## Al3Hf [I4/mmm], point defect Hf_i, Al3Ti-type structure
r2SCAN results
remark: not checked against measurements; its lowest form is Hf on Al's site plus Al interstitial; a lower path may exist
migration volume ΔVm along [001]: 8.4 Å3
effective attempt frequency from the Vineyard formula, c direction: 28 THz
magnitude of the imaginary frequency at the saddle point along c: 3.1 THz

## Al3Ir [P63/mmc], point defect V_Ir
r2SCAN results
remark: not checked against measurements; its lowest form is Al vacancy plus Al on Ir's site; a lower path may exist; may depend on the cell's size; may not be converged with the cell's size; uses lower magnetic states in which it wasn't relaxed; the crystal distorts easily, so it may depend on the cell
migration volume in the basal plane: 4.5 Å3
in-plane attempt frequency ν* (Vineyard), basal plane: 11 THz
modulus of the saddle-point imaginary phonon frequency for migration perpendicular to the c axis: 3.6 THz